Calculated properties

an Al vacancy near the interface of Al2O3 on Al0.25Ga0.75N(0001), 6.0 Å into the Al0.25Ga0.75N from interface 1, the Ga face, (0001), of Al0.25Ga0.75N against Al2O3, at a site bonded to 4 N; HSE06 (remark: one site in one model); total spin magnetic moment (q = -2) 1 μ_B; nearest N–N spacing across the vacancy for q = -2 3.41 Å; Hirshfeld spin population of the most spin-polarized atom, N, charge state -2 0.74 μ_B
near-interface V_Ga, fully strained (pseudomorphic) Al0.5Ga0.5N on GaN(0001), in GaN, 1.0 Å from interface 1 (GaN (0001), Ga face, against Al0.5Ga0.5N), 4 N neighbours; TASK (remark: one site in one model; shallow levels aren't counted; the defect moves or rebonds away from this site; includes a wider rearrangement of the stack); equilibrium trap charge state with the Fermi level at Ev of GaN 3 e; stable charge state at the CBM of GaN -3 e
unfunctionalized RuAl(110), ordered monolayer of the alcohol C8H18O (R-OH → RO* + ½ H2, R = octyl), 3.19 molecules/nm², 2 per cell; r2SCAN+rVV10 on rev-vdW-DF2 geometries (remark: not checked against measurements; r2SCAN+rVV10's magnetism here may be an artefact); grafting energy per molecule from the vapour onto the ungrafted surface (favourable when negative) -1.65 eV; work function of the bare surface 4.82 eV
α-cristobalite SiO2(101) surface with 4.9 single silanol groups per nm², band of the umbrella of CH3 bonded to C (one mode per cell) at the reacting site after the step O-SiMe3* + ZnEt2 → O-ZnEt* + SiMe3Et (earlier: SiMe3(NMe2) binds at O-H and loses NMe2 as HNMe2), cell covering 1.6 square nanometres; rev-vdW-DF2 (remark: such values missed their lab check in r2SCAN+rVV10; the product may have lower forms); harmonic vibrational frequency 1368 cm-1
AlH(iPr-amd) adsorbed on Al/Cu-terminated θ-CuAl2(101), iPr-amd: N,N'-diisopropylacetamidinate; r2SCAN+rVV10//rev-vdW-DF2 (remark: the same calculation in rev-vdW-DF2 missed its lab check); formation energy referenced to solid Al and gas-phase CH4, NH3 and H2 5.54 eV
gaseous RhCp(CO)(PF3), name: carbonyl(cyclopentadienyl)(trifluorophosphine)rhodium; G0W0@ωB97X-D3(BJ)//ωB97X-D3(BJ) (remark: not checked against measurements); binding energy of occupied level 25, counted from the highest, with levels of like energy grouped 23.0 eV; binding energy of occupied level 26, counted from the highest, with levels of like energy grouped 27.4 eV; binding energy of occupied level 27, counted from the highest, with levels of like energy grouped 34.4 eV; binding energy of occupied level 28, counted from the highest, with levels of like energy grouped 38.0 eV; binding energy of occupied level 29, counted from the highest, with levels of like energy grouped 39.5 eV
a-GaZnO (Ga:Zn = 1:1), Zn atom (with a share of the trapped electrons; neighbours O at 1.92, 2.04 and 2.37 Å; nearest metal Ga at 2.51 Å; 3.38 Å from the defect) at interstitial H (charge -1; as a hydroxyl; nearest metals Zn at 2.5 Å, Ga at 2.5 Å, Zn at 2.5 Å, Ga at 2.6 Å and Ga at 3.0 Å); HSE06 on r2SCAN geometries (remark: such values missed their lab check; a learned potential made the glass; metals trap two of the electrons; includes a lasting rearrangement of the glass); nuclear quadrupole coupling constant C_Q of ⁶⁷Zn 31.3 MHz; electric-field-gradient (EFG) asymmetry η 0.83
an In vacancy near the interface of Al2O3 on cation-terminated In0.5Ga0.5As(001), 0.3 Å into the In0.5Ga0.5As from interface 2, the lower cation-terminated (001) face of In0.5Ga0.5As against Al2O3, at a site bonded to 2 As + 3 O; r2SCAN (remark: one site in one model; one charge is only metastable; the defect moves or rebonds away from this site; includes a wider rearrangement of the stack; not converged with the cell's size; the same calculation in HSE06 missed its lab check); thermodynamic charge-state transition energy (+2/+1) from the valence band top of In0.5Ga0.5As -0.82 eV
gaseous GeCl2(NMe2), name: dichloro(dimethylamido)germanium; binary-encounter-Bethe (BEB) theory on G0W0 levels//ωB97X-D3(BJ) (remark: not checked against measurements); total EI cross section (70 eV) 18.7 Å²; total EI cross section (100 eV) 17.9 Å²; total EI cross section (200 eV) 13.8 Å²; total EI cross section (500 eV) 7.92 Å²; total EI cross section (1000 eV) 4.75 Å²
otherwise H-covered diamond(110), reaction C2H2(g) → C2H2* (addition to dangling bonds; one C atom bonds to the bare site) at a bare C atom, a neighbouring C bears H, 1.07 nm² cell; r2SCAN+rVV10; dTS(C-C) for the new bond 2.21 Å; lower bound on the imaginary barrier frequency ω‡ 373 cm-1
gas-phase dissociative electron attachment e⁻ + Pt(CO)3(NMe3) → Pt(CO)3⁻ + NMe3; ωB97M-V//ωB97X-D3(BJ) (remark: not checked against measurements); thermochemical onset at 0 K -0.74 eV
a-InGaO (In:Ga = 1:2), O atom (of a hydroxyl; neighbours Ga at 1.96 Å (which has 5 O), In at 2.17 Å (4 O); H at 0.978 Å; 0.98 Å from the defect) at interstitial H (charge -1; as a hydroxyl; nearest metals Ga at 2.4 Å, In at 2.8 Å, Ga at 2.9 Å, Ga at 3.1 Å and Ga at 3.4 Å); r2SCAN (remark: not checked against measurements; a learned potential made the glass; metals trap two of the electrons, and in HSE06 such forms are almost never as stable as charge +1; without the cell's charged background, about 0.2 eV higher per unit of positive charge; with the core hole its sign may differ); initial-state chemical shift of the O 1s binding energy from its mean in the defect-free film 0.33 eV; initial-state ΔBE(O 1s) vs. the same atom without the defect 0.46 eV